First-principles data

When a Ga atom (bonded to 4 O; 3.68 Å from the defect) at interstitial H (charge -1; as H on metal; nearest metals Ga at 1.6 Å, Zn at 2.4 Å, Ga at 2.8 Å, Zn at 2.9 Å and Ga at 3.0 Å) in amorphous 1:4:1 indium-gallium-zinc oxide is calculated with r2SCAN (remark: not checked against measurements; a learned potential made the glass; usually not the lowest form at this charge; without the cell's charged background, about 0.2 eV higher per unit of positive charge; with the core hole its sign may differ), the initial-state Ga 1s binding-energy shift (relative to its element's mean in the defect-free film) is -0.63 eV and the initial-state Ga 1s binding-energy shift (relative to the same atom without the defect) is -0.06 eV. We ran r2SCAN on a Ga atom (bonded to 4 O; 3.00 Å from the defect) at an O vacancy holding one H (charge +1; as H on metal; the missing O was bonded to 1 In, 2 Ga and 1 Zn; nearest metals Ga at 1.8 Å, Zn at 2.2 Å, In at 2.4 Å, Ga at 3.1 Å and Zn at 3.5 Å) in amorphous 2:3:1 indium-gallium-zinc oxide (remark: not checked against measurements; a learned potential made the glass; includes a lasting rearrangement of the glass; without the cell's charged background, about 0.2 eV higher per unit of positive charge; with the core hole its sign may differ) and found that its initial-state Ga 1s binding-energy shift (relative to its element's mean in the defect-free film) is 0.17 eV and its initial-state Ga 1s binding-energy shift (relative to the same atom without the defect) is 0.17 eV. We ran r2SCAN on a Ga atom (bonded to 4 O; to 5 O without the defect; 2.59 Å from the defect) at an O vacancy with two H 4.2 and 7.2 Å away (charge +2; as one H on metal and a hydroxyl; the missing O was bonded to 3 Ga; the metals nearest to the vacant site are Ga at 1.9 Å, Ga at 2.2 Å, Ga at 2.3 Å, Ga at 3.0 Å and Ga at 3.0 Å) in amorphous indium gallium oxide with an atomic In:Ga ratio of 1:5 (remark: not checked against measurements; a learned potential made the glass; without the cell's charged background, about 0.2 eV higher per unit of positive charge; with the core hole its sign may differ) and found that its initial-state Ga 1s binding-energy shift (relative to its element's mean in the defect-free film) is 0.22 eV and its initial-state Ga 1s binding-energy shift (relative to the same atom without the defect) is 0.24 eV. We ran r2SCAN on a Ga atom (bonded to 4 O; 3.43 Å from the defect) at interstitial H (charge +1; as a hydroxyl; nearest metals In at 2.4 Å, In at 2.6 Å, Ga at 3.0 Å, In at 3.1 Å and In at 3.3 Å) in amorphous 3:2:1 indium-gallium-zinc oxide (remark: not checked against measurements; a learned potential made the glass; without the cell's charged background, about 0.2 eV higher per unit of positive charge; with the core hole its sign may differ) and found that its initial-state Ga 1s binding-energy shift (relative to its element's mean in the defect-free film) is 0.09 eV and its initial-state Ga 1s binding-energy shift (relative to the same atom without the defect) is -0.06 eV. We ran r2SCAN on a Ga atom (bonded to 4 O; 2.84 Å from the defect) at interstitial H (charge -1; as a hydroxyl; nearest metals Ga at 2.4 Å, Ga at 2.5 Å, Ga at 2.6 Å, Ga at 2.8 Å and Zn at 3.0 Å) in amorphous gallium zinc oxide with an atomic Ga:Zn ratio of 2:1 (remark: not checked against measurements; a learned potential made the glass; metals trap two of the electrons; includes a lasting rearrangement of the glass; without the cell's charged background, about 0.2 eV higher per unit of positive charge; with the core hole its sign may differ) and found that its initial-state Ga 1s binding-energy shift (relative to its element's mean in the defect-free film) is 0.31 eV and its initial-state Ga 1s binding-energy shift (relative to the same atom without the defect) is -0.01 eV. When a Ga atom (bonded to 4 O; 3.70 Å from the defect) at an O vacancy holding one H (charge -1; as H on metal; the missing O was bonded to 2 Ga and 1 Zn; nearest metals Ga at 1.4 Å, Ga at 1.8 Å, Zn at 2.8 Å, Ga at 3.2 Å and Ga at 3.3 Å) in amorphous gallium zinc oxide with an atomic Ga:Zn ratio of 5:1 is calculated with r2SCAN (remark: not checked against measurements; a learned potential made the glass; metals trap two of the electrons; without the cell's charged background, about 0.2 eV higher per unit of positive charge; with the core hole its sign may differ), the initial-state Ga 1s binding-energy shift (relative to its element's mean in the defect-free film) is -0.25 eV and the initial-state Ga 1s binding-energy shift (relative to the same atom without the defect) is -0.40 eV. When a Ga atom (bonded to 4 O; 3.82 Å from the defect) at an O vacancy holding one H (charge +1; as H on metal; the missing O was bonded to 1 Ga and 3 Zn; nearest metals Zn at 1.9 Å, Ga at 2.0 Å, Zn at 2.0 Å, Zn at 2.4 Å and Zn at 3.1 Å) in amorphous gallium zinc oxide with an atomic Ga:Zn ratio of 1:5 is calculated with r2SCAN (remark: not checked against measurements; a learned potential made the glass; without the cell's charged background, about 0.2 eV higher per unit of positive charge; with the core hole its sign may differ), the initial-state Ga 1s binding-energy shift (relative to its element's mean in the defect-free film) is 0.38 eV and the initial-state Ga 1s binding-energy shift (relative to the same atom without the defect) is -0.08 eV. When a Ga atom (bonded to 4 O; 3.54 Å from the defect) at an O vacancy with one H 2.7 Å away (charge -1; as H on metal; the missing O was bonded to 1 In and 2 Ga; the metals nearest to the vacant site are Ga at 0.8 Å, In at 2.3 Å, Ga at 2.8 Å, Ga at 3.2 Å and Ga at 3.5 Å) in amorphous indium gallium oxide with an atomic In:Ga ratio of 1:2 is calculated with r2SCAN (remark: not checked against measurements; a learned potential made the glass; metals trap two of the electrons, and in HSE06 such forms are almost never as stable as charge +1; without the cell's charged background, about 0.2 eV higher per unit of positive charge; with the core hole its sign may differ), the initial-state Ga 1s binding-energy shift (relative to its element's mean in the defect-free film) is -0.16 eV and the initial-state Ga 1s binding-energy shift (relative to the same atom without the defect) is 0.09 eV. We ran r2SCAN on a Ga atom (bonded to 4 O; 3.85 Å from the defect) at an O vacancy (charge 0; the missing O was bonded to 4 Ga; nearest metals Ga at 2.0 Å, Ga at 2.1 Å, Ga at 2.3 Å, Ga at 2.3 Å and Ga at 3.1 Å) in amorphous Ga2O3 (remark: not checked against measurements; a learned potential made the glass; with the core hole its sign may differ) and found that its initial-state Ga 1s binding-energy shift (relative to its element's mean in the defect-free film) is 0.32 eV and its initial-state Ga 1s binding-energy shift (relative to the same atom without the defect) is -0.02 eV. When a Ga atom (bonded to 4 O; 3.36 Å from the defect) at interstitial H (charge -1; as H on metal; nearest metals Zn at 1.6 Å, Zn at 1.8 Å, Zn at 2.6 Å, Ga at 2.9 Å and Ga at 3.4 Å) in amorphous 1:3:6 indium-gallium-zinc oxide is calculated with r2SCAN (remark: not checked against measurements; a learned potential made the glass; usually not the lowest form at this charge; includes a lasting rearrangement of the glass; without the cell's charged background, about 0.2 eV higher per unit of positive charge; with the core hole its sign may differ), the initial-state Ga 1s binding-energy shift (relative to its element's mean in the defect-free film) is 0.07 eV and the initial-state Ga 1s binding-energy shift (relative to the same atom without the defect) is 0.03 eV.